Hf3O5(O2) (P2_1/c); r2SCAN+rVV10; density 10.21 g cm⁻³; formation energy with respect to competing phases 142 meV atom⁻¹; cohesive energy of the solid 7.34 eV/atom
CaRu2O5 (calcium ruthenium oxide) (P2_1/c); r2SCAN meta-GGA; density 6.19 g cm⁻³; formation energy with respect to competing phases 55 meV atom⁻¹; cohesive energy of the solid 5.30 eV/atom; total density of states (TDOS) at E_F 0.27 per eV per atom
Zr9Ni9Al2Si7 (zirconium nickel aluminum silicide) (P-6m2); r2SCAN meta-GGA; density 6.52 g cm⁻³; formation energy with respect to competing phases 78 meV atom⁻¹; cohesive energy of the solid 5.72 eV/atom; total density of states (TDOS) at E_F 0.53 per eV per atom
LaSc2Ge3 (lanthanum scandium germanide) (P2_1); r2SCAN meta-GGA; density 5.62 g cm⁻³; formation energy with respect to competing phases 79 meV atom⁻¹; cohesive energy of the solid 4.78 eV/atom; total density of states (TDOS) at E_F 0.61 per eV per atom
TaMn (I41/amd); r2SCAN meta-GGA; density 12.78 g cm⁻³; formation energy with respect to competing phases 120 meV atom⁻¹; cohesive energy of the solid 5.60 eV/atom; total density of states (TDOS) at E_F 0.59 per eV per atom
CuMgSiO4 (P4_2/m); r2SCAN+U; density 3.46 g cm⁻³
Th2OsTe (thorium osmium telluride) (R-3m); r2SCAN+rVV10; density 11.25 g cm⁻³; formation energy with respect to competing phases -46 meV atom⁻¹; cohesive energy of the solid 6.89 eV/atom; total density of states (TDOS) at E_F 0.30 per eV per atom
Ti3CrCo6Si2 (titanium chromium cobalt silicide) (P3m1); r2SCAN meta-GGA; density 6.86 g cm⁻³; formation energy with respect to competing phases 111 meV atom⁻¹; cohesive energy of the solid 5.02 eV/atom; total density of states (TDOS) at E_F 0.65 per eV per atom
CoGa2O5 (Pnnm); r2SCAN+U; density 4.62 g cm⁻³; formation energy with respect to competing phases 168 meV atom⁻¹
Ca2OsH6 (calcium osmium hydride) (Fm-3m); r2SCAN meta-GGA; density 4.89 g cm⁻³; formation energy with respect to competing phases -257 meV atom⁻¹; cohesive energy of the solid 3.63 eV/atom
SrCu4O3 (strontium copper oxide) (I-4); r2SCAN meta-GGA; density 5.35 g cm⁻³; formation energy with respect to competing phases 93 meV atom⁻¹; cohesive energy of the solid 4.31 eV/atom
SiSe3 (P2_1/c); r2SCAN+rVV10; density 3.76 g cm⁻³; formation energy with respect to competing phases 52 meV atom⁻¹; cohesive energy of the solid 3.56 eV/atom
ZnScO2 (R-3m); r2SCAN meta-GGA; density 4.85 g cm⁻³; formation energy with respect to competing phases 216 meV atom⁻¹; cohesive energy of the solid 5.40 eV/atom
WNF (Pnma); r2SCAN meta-GGA; density 9.66 g cm⁻³; formation energy with respect to competing phases 423 meV atom⁻¹; cohesive energy of the solid 5.56 eV/atom; total density of states (TDOS) at E_F 0.32 per eV per atom
In2Sn3Si2 (P1); r2SCAN meta-GGA; density 5.35 g cm⁻³; formation energy with respect to competing phases 83 meV atom⁻¹; cohesive energy of the solid 3.33 eV/atom; total density of states (TDOS) at E_F 0.21 per eV per atom
GaAl4N5 (P21); r2SCAN meta-GGA; density 3.88 g cm⁻³; formation energy with respect to competing phases 2 meV atom⁻¹; cohesive energy of the solid 5.55 eV/atom
FeSb3O6 (P6_3/mmc); r2SCAN+U+rVV10; density 5.43 g cm⁻³; formation energy with respect to competing phases 319 meV atom⁻¹
MgB3C2N (C2/c); r2SCAN meta-GGA; density 2.31 g cm⁻³; formation energy with respect to competing phases 77 meV atom⁻¹; cohesive energy of the solid 6.24 eV/atom
Ag2TiNbS4 (silver titanium niobium sulfide) (Pmmn); r2SCAN+rVV10; density 5.34 g cm⁻³; formation energy with respect to competing phases 61 meV atom⁻¹; cohesive energy of the solid 4.77 eV/atom
MoO3 (molybdenum oxide) (P2_1/c); r2SCAN+rVV10; density 4.97 g cm⁻³; cohesive energy of the solid 5.69 eV/atom; vs measured: MoO3 (Pnma): density 4.696 g/cm³ (299 K); MoO3 (rhombic, Pnma): cohesive energy 5.5367 eV per atom (0 K)
Mn2Zn3Sb4 (Cm); r2SCAN+rVV10; density 6.46 g cm⁻³; formation energy with respect to competing phases 52 meV atom⁻¹; cohesive energy of the solid 2.65 eV/atom; total density of states (TDOS) at E_F 0.27 per eV per atom
LaBi3O6 (P-1), no spin; r2SCAN+rVV10; density 8.02 g cm⁻³; cohesive energy of the solid 4.85 eV/atom
Ru2CrGa intermetallic (Fm-3m); r2SCAN meta-GGA; density 10.15 g cm⁻³; formation energy with respect to competing phases -23 meV atom⁻¹; cohesive energy of the solid 4.94 eV/atom; total density of states (TDOS) at E_F 1.47 per eV per atom
CaCo3Cu5 (P2/m); r2SCAN meta-GGA; density 7.32 g cm⁻³; formation energy with respect to competing phases 57 meV atom⁻¹; cohesive energy of the solid 3.99 eV/atom; total density of states (TDOS) at E_F 0.57 per eV per atom
NiFe2O4 (nickel iron oxide) (C2/m); r2SCAN+U; density 5.36 g cm⁻³; formation energy with respect to competing phases 34 meV atom⁻¹; vs measured: NiFe2O4 (spinel, Fd-3m): density 5.268 g/cm³
Au2GeP2 (I4_1md); r2SCAN meta-GGA; density 8.15 g cm⁻³; formation energy with respect to competing phases 121 meV atom⁻¹; cohesive energy of the solid 3.55 eV/atom; total density of states (TDOS) at E_F 0.16 per eV per atom
Ge2Si (P-3m1); r2SCAN meta-GGA; density 4.39 g cm⁻³; formation energy with respect to competing phases 12 meV atom⁻¹; cohesive energy of the solid 4.13 eV/atom
Nb2SiC (P63/mmc); r2SCAN meta-GGA; density 6.74 g cm⁻³; formation energy with respect to competing phases 65 meV atom⁻¹; cohesive energy of the solid 6.90 eV/atom; total density of states (TDOS) at E_F 0.30 per eV per atom
Fe4Rh3Pd intermetallic (P4/nmm); r2SCAN meta-GGA; density 9.83 g cm⁻³; formation energy with respect to competing phases 11 meV atom⁻¹; cohesive energy of the solid 5.09 eV/atom; total density of states (TDOS) at E_F 0.74 per eV per atom
GaSb3O6 (P21); r2SCAN+rVV10; density 5.53 g cm⁻³; formation energy with respect to competing phases 73 meV atom⁻¹; cohesive energy of the solid 4.40 eV/atom
SnVO2 (tin vanadium oxide) (P-3); r2SCAN+U+rVV10; density 5.05 g cm⁻³; formation energy with respect to competing phases 90 meV atom⁻¹; total density of states (TDOS) at E_F 0.33 per eV per atom
Al4Ge3 (aluminum germanide) (C222_1); r2SCAN meta-GGA; density 3.58 g cm⁻³; formation energy with respect to competing phases 36 meV atom⁻¹; cohesive energy of the solid 3.68 eV/atom; total density of states (TDOS) at E_F 0.10 per eV per atom